DFT results

We ran rVV10 on Ir3P3I5Cl (P31m) and found that its calculated E_gap is 0.00 eV.
We ran MACE-MPA-0 (machine-learned potential) on Na2TlPSe4 (I-42m) and found that its c11 is 34.24 GPa, its c12 is 13.63 GPa, its c13 is 13.26 GPa, its c33 is 22.45 GPa and its c44 is 3.60 GPa.
When Mg2AgAlTe4 (I-42m) is calculated with r2SCAN, the lowest zone-center optical phonon frequency (negative if imaginary) is 40.59 cm⁻¹, the mean electronic dielectric constant ε_∞ is 6.042, the zero-frequency electronic refractive index (directional average) is 2.458 and the birefringence (n_e − n_o) is -0.048.
We ran AFQMC on Al5P2AsBi2 (C2, No. 5) and found that its E_coh per atom is 3.697 eV/atom.
When Mg6SeTe5 (R3, No. 146) (+3% biaxial (10-10) strain at constant perpendicular cell length) is calculated with HSE06, the average nearest-neighbor distance is 2.761 Å, the minimum first-shell distance around Te is 2.817 Å and the distance from Te to its farthest first-shell neighbor is 2.878 Å.
We ran r2SCAN on MnCdZnO3 (P-3m1, No. 164) (remark: not the ground state) and found that its volume is 11.2 Å³/atom.
When Na2YbCl4 (I4/mmm, No. 139) is calculated with PBEsol, the lowest zone-center optical phonon frequency (negative if imaginary) is -86.07 cm⁻¹.
When Co3CuAl2 (P4mm) (-1.5% biaxial strain in the (001) plane) is calculated with optB88-vdW, the density of states within about 0.2 eV of the Fermi energy is 0.783 states/eV per atom, the spin polarization P close to the Fermi level is -42.21 %, the maximum atom-resolved spin moment is 1.310 Bohr magnetons, the ΔE vs. the undeformed cell is 2.483 meV atom⁻¹ and the average of the two in-plane principal stresses (tension taken as positive) is -2.214 GPa.